Calculated properties

When the reaction Ga(CH3)3(g) → Ga(CH3)2* + CH3* (dissociative adsorption; Ga(CH3)2 goes to the Si rest atom and CH3 to the Si adatom) at an adatom and the nearest rest atom (bare Si and bare Si) on clean Si(111)-2×2 with adatoms (1.54 nm² cell) is calculated with r2SCAN+rVV10 (remark: this method missed its lab check on barriers), the E_act (adsorbed reactants → TS) is 0.18 eV, the ΔE‡ relative to separated reactants is -0.89 eV and the reverse barrier is 1.69 eV. When the reaction O-SiH3* + N2O → O-SiH2(OH)* + N2 (oxidant's insertion; following O-H* + SiH3(NiPr2) → O-SiH3* + HNiPr2; the grafted Si is bonded to one O of the surface) on α-cristobalite SiO2(101) with 4.9 single silanols per nm² (1.63 nm² cell) is calculated with r2SCAN+rVV10 (remark: not checked against measurements), the barrier height referenced to the adsorbed state is 2.05 eV, the apparent activation energy (TS relative to the separated reactants) is 1.76 eV, the reverse reaction barrier relative to the adsorbed product state is 5.99 eV and the overall reaction barrier, maximum energy rise from any state to a subsequent state, including product desorption is 2.05 eV.